Simulation summary

1. dinickel silicide (Pnma), P on Si's site near Si on Ni's site, replacing one 4c Ni atom whose nearest neighbor is Si at 2.29 Å: DFT-r2SCAN (remark: not checked against measurements) formation energy relative to the P_Ni substitution, at the 4c Ni site with nearest neighbour Si at 2.29 Å -0.44 eV